With harmonic transition-state theory on rev-vdW-DF2, we obtain for the surface reaction CH2C(O)CHC(C)O(ads) + O(ads) → CH2C(O)CC(C)O(ads) + OH(ads) on Mo(321) (remark: this method missed its lab check on barriers) a lg(kf/s⁻¹) at 200 °C, site-normalised, unit coverages of -3.1, a lg(kf/s⁻¹) at 300 °C, site-normalised, unit coverages of -0.2, a lg(kf/s⁻¹) at 400 °C, site-normalised, unit coverages of 1.8 and a 300 °C reverse rate constant per site at unit coverages, log10(k/s⁻¹) of 5.6.

Calculations on the reaction Rh(acac)(CO)2* → Rh(CH3C(O)CHC(CH2)O)(CO)2* + H* on Rh(111) (acac: acetylacetonate) with harmonic transition-state theory on RPBE//rev-vdW-DF2 yield a log10(k1/s⁻¹), forward step, T = 200 °C of 9.7, a log10(k1/s⁻¹), forward step, T = 300 °C of 10.3, a log10(k1/s⁻¹), forward step, T = 400 °C of 10.7, a 300 °C reverse rate constant per site at unit coverages, log10(k/s⁻¹) of 7.0 and a log10 of the reactive sticking coefficient at 300 °C of -3.3.